First-principles data

Formula	Space group	Case	Method	Result
YbPd2	Fd-3m	-	DFT-r2SCAN	enthalpy of formation -0.8 eV per atom
CaNi₂Si	P6₃/mmc	-	DFT-r2SCAN	width of the transparency window above the lowest plasmon 0.00 eV; photon-energy span of the hyperbolic band 0.71 eV; chroma C* 7; lightness L* 73; colour coordinate a* 6; CIE b* -4
Ca3H(BH4)2As	P21	-	DFT-r2SCAN	net spin moment 0.0 Bohr magnetons per atom
AgScSe₂	P4̄2₁m	-	DFT-r2SCAN	electron DOS mass 2.48 m_0; m*_e along the lightest axis 0.65 m_0; largest principal value of the conduction-band effective mass tensor 2.00 m_0; energy separation to the next conduction band at the CBM 0.19 eV; density of states effective mass of holes m_dh 0.50 m_0; lowest hole effective mass in any crystal direction 0.47 m_0
La3Tl4Ge	I4/mcm	-	a learned potential, quasi-harmonic to first order, on a structure that the potential relaxed and DFT didn't	direction-averaged linear CTE at 300 K (MLIP) 13.6 10⁻⁶/K; average linear CTE (300–1000 K, MLIP) 13.8 10⁻⁶/K; MLIP-predicted mode-averaged Gruneisen parameter at T = 300 K 1.79; constant-volume temperature derivative of pressure at 300 K from a machine-learned force field 2.61 MPa/K; linear thermal expansion coefficient along the a axis at 300 K from a machine-learning potential 14.0 10⁻⁶/K; linear thermal expansion coefficient along the b axis at 300 K from a machine-learned potential 14.0 10⁻⁶/K
HfTaPb₅Te	P4/nmm	-	DFT-PBEsol	computed electronic band gap 0.0 eV
BaCu₂O₂	I4₁/amd	-	r2SCAN with independent particles and HSE06's gap	high-frequency dielectric constant ε_∞ in the independent-particle approximation 5.00; difference in optical absorption threshold between polarizations 0.70 eV; photovoltaic efficiency limit for an absorber thickness of 500 nm 7.2 %; absorption coefficient at 589 nm 0.00 per μm
beta-InCl	Cmcm	gap: HSE06, wavelength: 589, thickness: 500	r2SCAN+rVV10 with independent particles and HSE06's gap, at 589 nm	n at 589 nm (for ħω < direct E_g) 2.47; birefringence at 589 nm (if below the direct band gap) 0.218
ScTiSi	P4/nmm	-	DFT-PBEsol	net spin moment 0.0 Bohr magnetons per atom
Ba₂NF	I4₁/amd	-	DFT-r2SCAN	cell volume per atom 23 Å^3/atom
YPt2Be2C	I4/mmm	-	DFT-PBEsol	ρ(300 K) for 8 nm × 8 nm wire 19.7 μΩ-cm
PrPdSb	P6₃mc	-	DFT-r2SCAN	cell volume per atom 25 Å^3/atom